Calculated properties

La in place of Hf paired with a vacancy of O at the 180° domain wall on (010) in polar orthorhombic (Pca21) HfO2 (with the tetragonal pattern kept and the polar layers in register, charge +1, defect at (0, 0, 0) and (0.25, -0.25, -0.25) of the non-polar parent's cell, 3-fold O site, one defect per 53 Å² of wall) was studied in r²SCAN+rVV10 (remark: the defect changes its form as the wall passes), where its distance from La to its nearest bonded neighbour in the preferred domain equals 2.26 angstrom and its Bader charge on La in the energetically favoured domain equals 2.11 e.